{"compound": "the Σ9 (114)[1-10] symmetric tilt grain boundary in fluorite CoSi2", "method": "r²SCAN", "closest Co-Co approach [angstrom]": 2.43, "shortest Co–Si interatomic distance [angstrom]": 2.16, "closest Si-Si approach [angstrom]": 2.32}